At the r2SCAN meta-GGA level, tin incorporated on the cobalt sublattice in cobalt silicide CoSi₂ [No. 225] (element-rich limits at μi = μi(pure element) or where a vacancy formation energy reaches zero, other compounds neglected) (remark: not checked against measurements) shows a solution energy of Sn under Co-rich conditions, relative to bulk Sn of 3.87 eV and a solution energy of Sn under Si-rich conditions, relative to bulk Sn of 2.64 eV.
According to r2SCAN+rVV10, one Cl2 molecule in a-SiC:H with 42 at.% H (modeled as Si₄₀C₄₄H₆₀) (guest in the most stable position of one cell, its centre 2.26 Å from the nearest atom of the empty glass, nearest guest–host pair Cl–H at 2.22 Å) (remark: not checked against measurements; the glass is a bond-switching model; for the intact gas, which may also react with the glass) has an E(host + dissolved gas) − E(host) − E(free gas) of 0.48 eV and a ZPE correction to E_sol of 0.04 eV.
According to rev-vdW-DF2 on r2SCAN+rVV10 geometries, one Ne atom in organosilicate glass (SiCOH) with CH3/Si = 1 (Si₂₂C₂₂O₃₃H₆₆ model) (guest in the most stable position of one cell, its centre 2.65 Å from the nearest atom of the empty glass, nearest guest–host pair Ne–H at 2.66 Å) (remark: not checked against measurements; the glass is a bond-switching model) has an E(host + dissolved gas) − E(host) − E(free gas) of -0.11 eV.
According to PBEsol on r2SCAN geometries, an extra Li atom in amorphous sp²-bonded BN (charge +1, Fermi level at mid-gap, mean over cells' lowest sites) (remark: not checked against measurements; the glass is a bond-switching model; the glass settled further in some cells) has a solution energy relative to bulk Li of -1.70 eV and an E_sol (ref. free Li atom) of -3.38 eV.
According to optB86b-vdW on r2SCAN geometries, tantalum incorporated on the copper sublattice in intermetallic CuAl₂ [No. 140] (remark: not checked against measurements) has a defect formation energy of dissolved Ta, chemical potentials fixed by bulk Ta and bulk Cu of 1.88 eV.
At the HSE06 on r2SCAN geometries level, one additional Ru atom in an amorphous SiO₂ network carrying one OH group per six Si atoms (q = 0, ensemble mean over amorphous models, lowest-energy site in each) (remark: not checked against measurements; the glass is a bond-switching model) shows an E_sol (ref. free Ru atom) of -1.55 eV.
At the PBEsol on r2SCAN geometries level, copper incorporated on the titanium sublattice in titanium nitride Ti₂N [No. 136] (element-rich limits at μi = μi(pure element) or where a vacancy formation energy reaches zero, other compounds neglected) (remark: not checked against measurements) shows a solution energy of Cu under Ti-rich conditions, relative to bulk Cu of 3.28 eV and a solution energy of Cu under N-rich conditions, relative to bulk Cu of 1.07 eV.
According to r2SCAN meta-GGA, the fluorine interstitial in intermetallic Al₃Sc [No. 221] (lowest-energy site, F coordinated by 3 Al and 1 Sc, relative to gas-phase F₂) (remark: not checked against measurements) has a heat of solution without zero-point correction of -2.10 eV and a ZPE-corrected solution energy of -2.08 eV.
According to PBEsol on r2SCAN geometries, an extra Y atom in amorphous SiO2 (charge 0, mean over cells' lowest sites) (remark: not checked against measurements; a learned potential made the glass) has a solution energy relative to bulk Y of 0.43 eV and an E_sol (ref. free Y atom) of -4.18 eV.
At the PBEsol on rescaled r2SCAN geometries level, S at a vacancy trap site in Rh [No. 225] (S neighboring 8 Rh, incl. vacancy formation, μ_S from H₂S with H₂ as product) (remark: not checked against measurements) shows a heat of solution without zero-point correction of 1.17 eV and a dissolution energy with r2SCAN zero-point correction of 1.07 eV.
At the RPBE on r2SCAN geometries level, zirconium incorporated on the nickel sublattice in intermetallic NiAl [No. 221] (element-rich limits at μi = μi(pure element) or where a vacancy formation energy reaches zero, other compounds neglected) (remark: not checked against measurements) shows a solution energy of Zr under Ni-rich conditions, relative to bulk Zr of 2.64 eV and a solution energy of Zr under Al-rich conditions, relative to bulk Zr of 1.60 eV.
At the r2SCAN meta-GGA level, Cu on N's site in ZrN [Fm-3m] (rich limits set by the pure elements or spontaneous vacancies, ignoring other compounds) (remark: not checked against measurements) shows a solution energy of Cu under Zr-rich conditions, relative to bulk Cu of 2.35 eV and a solution energy of Cu under N-rich conditions, relative to bulk Cu of 4.57 eV.
According to HSE06 on r2SCAN geometries, an extra Tl atom in amorphous Si3N4 (charge +3, Fermi level at mid-gap, mean over cells' lowest sites) (remark: not checked against measurements; a learned potential made the glass; charge or spin leaves the guest in some cells; the guest binds to a flaw of the glass in some cells) has an E_sol (ref. free Tl atom) of 3.14 eV.
At the optB86b-vdW on r2SCAN geometries level, the tungsten interstitial in titanium nitride TiN [No. 225] (remark: not checked against measurements) shows a solution energy of W relative to bulk W of 11.34 eV.
According to rev-vdW-DF2 on r2SCAN+rVV10 geometries, one H2 molecule in amorphous SiBCN with 8% H (modelled as Si28B24N54C8H10) (at one cell's lowest site, centred 2.53 Å from the nearest atom of the undisturbed glass, closest contact H to H 2.51 Å) (remark: not checked against measurements; the glass is a bond-switching model; for the intact gas, which may also react with the glass) has an E(host + dissolved gas) − E(host) − E(free gas) of -0.19 eV.
According to optB86b-vdW on r2SCAN geometries, silicon incorporated on the nitrogen sublattice in tantalum nitride Ta₂N [No. 162] (lowest-energy inequivalent site, rich limits bounded by the elemental phases or spontaneous vacancy formation, competing compounds not considered) (remark: not checked against measurements) has a solution energy of Si under Ta-rich conditions, relative to bulk Si of 2.16 eV and a solution energy of Si under N-rich conditions, relative to bulk Si of 5.25 eV.
According to r2SCAN meta-GGA, the hydrogen interstitial in tantalum boride TaB₂ [No. 191] (lowest-energy site, H coordinated by 2 B and 3 Ta, relative to gas-phase H₂) (remark: not checked against measurements; the real crystal is probably full of vacancies, unlike this ideal one) has a heat of solution without zero-point correction of 2.68 eV and a ZPE-corrected solution energy of 2.77 eV.
At the RPBE level, H trapped at a vacancy in Co [Fm-3m] (ferromagnetic, H next to 5 Co, including the vacancy's formation, H taken from H2 gas) (remark: not checked against measurements) shows a heat of solution without zero-point correction of 1.77 eV and a ZPE-corrected solution energy of 1.77 eV.
According to RPBE on rescaled r2SCAN geometries, interstitial Ar in Cu [Fm-3m] (most stable site, Ar takes a site of Cu and pushes that atom out, Ar next to 13 Cu, host Cu displaced off the lattice sites, Ar taken from Ar gas) (remark: not checked against measurements; the small cell strains the interstitial, raising its energy) has a heat of solution without zero-point correction of 8.47 eV and a dissolution energy with r2SCAN zero-point correction of 8.50 eV.
According to PBEsol on r2SCAN geometries, an extra Sb atom in hydrogenated amorphous silicon nitride (SiN:H) with 20% H (charge +3, Fermi level at mid-gap, mean over cells' lowest sites) (remark: not checked against measurements; the glass is a bond-switching model; the guest binds to a flaw of the glass in some cells) has a solution energy relative to bulk Sb of 5.07 eV and an E_sol (ref. free Sb atom) of 1.97 eV.
At the optB86b-vdW on r2SCAN geometries level, Mo on Ta's site in TaSi2 [P6222] (rich limits set by the pure elements or spontaneous vacancies, ignoring other compounds) (remark: not checked against measurements) shows a solution energy of Mo under Ta-rich conditions, relative to bulk Mo of 0.20 eV and a solution energy of Mo under Si-rich conditions, relative to bulk Mo of -1.17 eV.
According to r2SCAN+rVV10, one HF molecule in methylated silica glass (SiCOH) with three Si atoms for every two methyl groups (simulation cell Si₂₇C₁₈O₄₅H₅₄) (guest in the most stable position of one cell, its centre 2.59 Å from the nearest atom of the empty glass, nearest guest–host pair H–O at 1.72 Å) (remark: not checked against measurements; the glass is a bond-switching model) has an E(host + dissolved gas) − E(host) − E(free gas) of -0.57 eV and a ZPE correction to E_sol of 0.07 eV.
At the r2SCAN meta-GGA level, one B atom captured by the Ti monovacancy in titanium carbide TiC [No. 225] (B next to 4 C, host C displaced off the lattice sites, including the vacancy's formation, B taken from α-rhombohedral B, removed Ti referred to the pure element) (remark: not checked against measurements) shows a heat of solution without zero-point correction of 5.39 eV.
According to PBEsol on r2SCAN geometries, interstitial Ni in Nb2N [P-31m] (remark: not checked against measurements) has a solution energy of Ni relative to bulk Ni of 3.11 eV.